Calculated properties

r2SCAN predicts that rhombohedral AlYSc₂O₆ in R-3 has a softest optical mode frequency at q = 0 (negative if unstable) of 151.1 cm⁻¹, a lattice thermal conductivity (κ_xx + κ_yy + κ_zz)/3 at 300 K of 10.76 W/m-K, a lattice thermal conductivity perpendicular to the c axis at 300 K of 11.58 W/m-K, a lattice thermal conductivity κ_L along c at 300 K of 9.119 W/m-K and a mean phonon thermal conductivity κ_ph at 300 K, excluding phonon-isotope scattering of 10.77 W/m-K.

r2SCAN gives K2GeBr4 in C2/m (+0.5% biaxial strain in the (001) plane) a softest optical mode frequency at q = 0 (negative if unstable) of -74.30 cm⁻¹, a mean clamped-ion dielectric constant of 3.708 and a polarization-averaged long-wavelength refractive index of 1.925.

r2SCAN predicts that rhombohedral Cd₃Mg₂S₃Te₂ in R3m (+1.6% uniaxial strain along [11-20]) has a softest optical mode frequency at q = 0 (negative if unstable) of 25.06 cm⁻¹.

HSE06 gives δ-WN in P-6m2 (+2% biaxial strain in the (10-10) plane) a softest optical mode frequency at q = 0 (negative if unstable) of 439.9 cm⁻¹.